crystal & space group & system & functional & remark & result \\
\hline
bixbyite In2O3 & Ia-3 & Te on O's site, charge +1, spin 1/2, about C1 symmetry, nucleus: O with 3 In at 2.18 to 2.22 Å and 1 Te at 2.25 Å, 2.25 Å from the atom with the most spin & HSE & this charge is never the stable one & isotropic part of the ¹⁷O hyperfine tensor -155 MHz; ¹⁷O dipolar hyperfine coupling T (A∥ = a_iso + 2T) -41.6 MHz; oxygen-17 quadrupole coupling constant (QCC) -4.23 MHz; nuclear quadrupole coupling asymmetry η 0.38; site spin magnetisation (Voronoi-cell integration) 0.262 electrons; s-orbital spin population in the atom's PAW sphere 0.019 electrons \\
missing oxygen atom in amorphous In-Ga-Zn oxide with In, Ga and Zn in the atomic ratio 3:2:1 & - & - & HSE & a learned potential made the glass; not checked against measurements; the RPA puts such levels lower in energy; some of its traps are shallow in r2SCAN, and may ionise in a larger cell; at some sites another trap is over 1 eV lower & standard deviation of the (+2/0) charge transition level over sites, after any downhill hop in each charge state 0.25 eV \\